Simulation summary

Within DFT (PBEsol), monoclinic Na2ZnGeSe4 (space group Pc) is found to have an average distance between Na and its 4 nearest neighbours of 2.957 Å.
Within hybrid DFT (HSE06), triclinic Na5LiCl3Br3 (space group P1) is found to have an average distance between Na and its 4 nearest neighbours of 2.767 Å.
Within DFT (r2SCAN), orthorhombic NaLi2VS2Se2 (space group Cmm2) is found to have an average distance between Na and its 4 nearest neighbours of 2.857 Å.